{"formula": "reaction Ir(acac)(CO)2* → Ir(CO)2* + acac* on Ir(111) precovered with 1.2 acac per nm²", "case": "1.61 nm² cell, acac: acetylacetonate", "xc": "optB88-vdW//rev-vdW-DF2", "remark": "the same calculation in rev-vdW-DF2 missed its lab check on clean surfaces' barriers; the saddle has no imaginary mode on a rigid slab; DFT didn't follow the whole path", "activation energy from the adsorbed reactant [eV]": 1.08, "E_TS relative to the gas-phase reactant [eV]": -1.78, "ΔΔE_TS (covered − clean, each vs. gas phase) [eV]": 0.01}
{"formula": "aqueous conversion of [Ti(C2H4NO2)(OH)3(H2O)] (distorted octahedral, singlet, ligand bound by 1 O on N and 1 carbonyl O, protonated at amide N) to [Ti(C2H4NO2)(OH)3] (trigonal bipyramidal, singlet, ligand bound by 1 O on N and 1 carbonyl O, protonated at amide N)", "case": "balanced by liquid water; ligand, in any protonation state: acetohydroxamate", "xc": "LC-ωPBE-D3(BJ)/SMD//B3LYP-D4 with no outer waters", "remark": "not checked against measurements", "standard Gibbs energy difference (products − reactants) at 25 °C [kJ/mol]": -6.8}
{"formula": "Nb₂O₅ glass", "case": "one H2 molecule", "xc": "r²SCAN on r²SCAN+rVV10 geometries", "remark": "not checked against measurements; a learned potential made the glass", "median permeation barrier over 5 cells (highest point on the lowest-barrier path through the glass, relative to the free gas) [eV]": 0.81, "overall diffusion barrier along the optimal minimum-energy path (MEP) through the glass, referenced to the lowest-energy site (5-cell median) [eV]": 0.86}
{"formula": "In_4 on clean Ti-terminated TiN(111)", "case": "most stable isomer not lying flat on the surface", "xc": "GGA-PBEsol", "remark": "the slab's magnetism may be an artefact", "min. d(In–In), intracluster [Å]": 2.78, "shortest bond length to surface Ti [Å]": 2.64, "net Bader charge of the cluster [e]": -1.31, "sum of the Hirshfeld spin moments of the cluster atoms [μB]": 0.0, "E_adh, frozen free-cluster reference (positive = bound) [eV]": 8.42}
{"formula": "InP (F-43m) with S on 6.25% of the P sites (1.2×10²¹ cm⁻³)", "case": "periodic array of neutral dopants, at the undoped r2SCAN+rVV10 lattice, no spin-orbit coupling", "xc": "HSE06 on r²SCAN geometries", "remark": "not checked against measurements", "rigid-band E_F − E_CBM of the pure host at equal electron concentration [eV]": 1.088, "rigid-band DOS at E_F of the host at the same n-type carrier concentration [per eV per cm³]": 7.3e+21}
{"formula": "a-InGaZnO (In:Ga:Zn = 2:2:1)", "case": "In atom (bonded to 6 O at 2.06 to 2.39 Å), quenched sample no. 4, free of defects", "xc": "HSE06 on r²SCAN geometries", "remark": "such values missed their lab check, which had only other elements; a learned potential made the glass", "¹¹⁵In nuclear quadrupole coupling constant (C_Q) [MHz]": 290}
{"formula": "clean (110) face of InP", "case": "reaction Bi (adatom) + P (top layer) → Bi (top layer) + P (adatom) (an adatom's exchange into the top layer), cell cross-section 1.47 nm² parallel to the surface", "xc": "transition-state theory on rev-vdW-DF2//r²SCAN+rVV10", "remark": "not checked against measurements; a lower path may exist", "common logarithm of the reaction rate constant over the barrier (s⁻¹) at T = 400 °C": 3.0, "common logarithm of the reaction rate constant over the barrier (s⁻¹) at T = 550 °C": 4.7, "common logarithm of the reaction rate constant over the barrier (s⁻¹) at T = 700 °C": 5.9}
{"formula": "hydroxylated monoclinic HfO₂ (1̄11) facet with 2.3 terminal OH and 2.3 μ-OH groups per nm²", "case": "N atom (bonded to 2 H and N, and to Hf of the surface; donating an H bond to O) of intact adsorbed N2H4, surface concentration Γ = 0.76 nm⁻²", "xc": "PBEsol ΔSCF on r²SCAN+rVV10 geometries", "remark": "its lab check passed, but had no case like this", "N 1s XPS binding energy referred to the vacuum level of the surface before adsorption and calibrated to a single measured peak [eV]": 405.60}
{"formula": "OSG network (SiCOH) of composition Si₂₇C₁₈O₄₅H₅₄ with 1.5 silicon atoms per CH3 group", "case": "reaction Si-O + CH3OH → Si-OCH3 + H-O of one molecule with one Si-O bond, a single typical 1.62 Å bond between the attacked Si (bound to 3 O, 1 C) and the leaving O (bound to 2 Si, bond angle 150°)", "xc": "rev-vdW-DF2 on r²SCAN+rVV10 geometries", "remark": "the same calculation in r2SCAN+rVV10 missed its lab check on reaction energies; the glass is a bond-switching model", "reaction energy relative to the gas-phase molecule and the pristine glass (negative = exothermic) [eV]": 0.24}
{"formula": "Sn at the Σ11 (332) symmetric tilt grain boundary about [11̄0] in bcc Mo", "case": "1 solute atom per 0.93 nm²", "xc": "RPBE", "remark": "only its sign in r2SCAN was checked against measurements", "solute-induced change in the work of separation per solute atom in the Rice-Wang model, solute staying where cleavage leaves it (negative = embrittling) [eV]": -1.26}
{"formula": "Ti at the coincidence interface of Cu(111) with β-Si3N4(0001)", "case": "one solute atom per 0.50 nm², matched at 9:1 surface cells, rotated by 0°, Si3N4 strained by -0.3% and -0.3%", "xc": "RPBE", "remark": "not checked against measurements; an idealized interface, with no sites tried inside the Si3N4", "minimum segregation energy over all sites, relative to a substitutional site in bulk Cu (negative if bound) [eV]": -0.89}
{"formula": "amorphous InGaZnO4", "case": "O atom (bonded to 2 In and 1 Zn at 1.88 to 2.10 Å), defect-free, quenched sample 3", "xc": "HSE06 on r²SCAN geometries", "remark": "such values missed their lab check; a learned potential made the glass", "¹⁷O quadrupole coupling constant (C_Q) [MHz]": 5.27}
{"formula": "gas-phase dissociation SiH2(nBu)⁻ → SiH(nBu) + H⁻", "xc": "ωB97M-V//ωB97X-D3(BJ)", "remark": "not checked against measurements", "dissociation energy at 0 K [eV]": 3.27}
{"formula": "a-InGaZnO (In:Ga:Zn = 4:2:3)", "case": "O atom (bonded to 3 In; 3.31 Å from the defect) at an O vacancy (charge 0; the missing O was bonded to 3 In; nearest metals In at 1.5 Å, In at 2.1 Å, In at 2.5 Å, Zn at 2.8 Å and Zn at 3.3 Å)", "xc": "LAK on r²SCAN geometries", "remark": "such values missed their lab check; a learned potential made the glass", "¹⁷O quadrupole coupling constant (C_Q) [MHz]": 4.12}
{"formula": "Ga₂O₃ in the amorphous phase", "case": "Ga atom (bonded to 5 O; to 4 O without the defect; 2.76 Å from the defect) at interstitial H (charge -1; as a hydroxyl; nearest metals Ga at 2.6 Å, Ga at 2.6 Å, Ga at 2.8 Å, Ga at 2.8 Å and Ga at 2.9 Å)", "xc": "HSE06 on r²SCAN geometries", "remark": "such values missed their lab check; a learned potential made the glass; metals trap two of the electrons, and in HSE06 such forms are almost never as stable as charge +1; the sign means little, as η is near 1", "C_Q (e²qQ/h) of ⁷¹Ga [MHz]": 19.1}
{"formula": "isolated neutral Ne–Ti atom pair", "case": "lowest state identified, spin-unrestricted SCF", "xc": "scalar-relativistic r²SCAN", "expectation value of the S² operator with the atoms 2.6 Å apart": 6.00, "expectation value of the S² operator with the atoms 2.8 Å apart": 6.00}
{"formula": "quartz (SiO₂)", "sg": "P3₂21, No. 154", "case": "O-site vacancy adjacent to a C substitutional on Si, charge +2, C1 symmetry, local vibrational mode: the 2nd highest of 2 found about its light atoms", "xc": "RPBE at r²SCAN's lattice", "remark": "its lab check passed, but had no case like this; further local modes may be missing", "harmonic vibrational frequency [cm⁻¹]": 1438}
{"formula": "one Ir atom on free-standing graphene with a single C vacancy whose 3 rim atoms are replaced by N", "xc": "RPBE on r²SCAN+rVV10 geometries", "remark": "the same calculation in r2SCAN+rVV10 missed its lab check", "E_b at the lowest-energy site, relative to the free atom (positive = bound) [eV]": 3.21, "E_TS − E_free atom for penetration through the sheet [eV]": -0.97, "relative energy of the deepest site (zero: adatom on pristine sheet) [eV]": -2.56, "energy change from an adatom on the pristine sheet to the transition state for crossing the sheet [eV]": -0.32}
{"formula": "bare NiO(100)", "case": "reaction Ni(acac)2* + 2 H* (on O) → Ni vacancy holding 2 H + Ni(acac)2(g) at a top Ni atom (originally bonded to 5 O), 1.38 nm² cell", "xc": "HSE06-D3(BJ)//r²SCAN+rVV10", "remark": "not checked against measurements; another spin state is close in energy; crowded by its periodic images", "E_des of the etch product [eV]": 2.90}
{"formula": "As substituting for In near the interface of Al₂O₃ with In-terminated InAs(001)", "case": "6.8 Å into the InAs from interface 1, the upper cation-terminated (001) face of InAs against Al2O3, at a site bonded to 4 As", "xc": "TASK", "remark": "one site in one model; the same calculation in HSE06 missed its lab check", "thermodynamic charge transition level ε(+2/+1) referenced to the InAs valence band maximum [eV]": 0.38, "thermodynamic charge transition level ε(+1/0) referenced to the InAs valence band maximum [eV]": 0.52}
{"formula": "gas-phase reaction GaF2 → GaF + F", "xc": "a collision-limit estimate on ωB97M-V//PBE0-D3(BJ)", "remark": "not checked against measurements", "log10 of an upper bound on the high-pressure rate constant in s⁻¹ at 200 °C": -14.8, "log10 of an upper bound on the high-pressure rate constant in s⁻¹ at 300 °C": -9.5, "log10 of an upper bound on the high-pressure rate constant in s⁻¹ at 400 °C": -5.7}
{"formula": "substrate-free film of 4 cation planes cut parallel to (100) from a halite-type GaN crystal (Fm-3m)", "case": "no adsorbates", "xc": "PBEsol on r²SCAN+rVV10 geometries", "remark": "not checked against measurements", "surface formation energy (mean of both faces) [J m-2]": 1.0, "E_rel (ref. bulk WZ, P63mc) [meV per cation]": 1163.2, "energy of the crystal that it was cut from relative to the bulk wurtzite (P63mc) phase [meV per cation]": 873.2, "absolute vacuum-level difference between the two surfaces [eV]": 0.00}
{"formula": "β-Si₃N₄(0001) surface with OH and NH densities of 6.0 and 6.0 nm⁻², respectively", "case": "reaction O-H* + HfCp2Me2 → O-Hf(C5H5)2Me* + CH4 (HfCp2Me2 = bis(cyclopentadienyl)dimethylhafnium), surface cell area 1.50 nm², p = 10 Pa", "xc": "transition-state theory on HSE06-D3(BJ)//r²SCAN+rVV10", "remark": "not checked against measurements; the slab has a lower form", "E_a for desorption of the gaseous product (Arrhenius, 250 °C) [eV]": 0.08, "log10 of the desorption rate constant of the gaseous product in s⁻¹ at 250 °C": 12.5}
{"formula": "Mo₂N", "sg": "I4₁/amd, No. 141", "case": "randomly distributed substitutional Cl on N sites, N-site fraction 9%, overall site fraction 3.1/100", "xc": "r²SCAN on PBEsol geometries", "remark": "the perfect host distorts too; even the perfect host changes shape in PBEsol, so it may not keep this structure; not fully relaxed", "approximate percentage of the projected density of states at E_F on Mo atoms [%]": 95, "approximate percentage of the projected density of states at E_F on N atoms [%]": 4, "approximate percentage of the projected density of states at E_F on Cl atoms [%]": 0.0}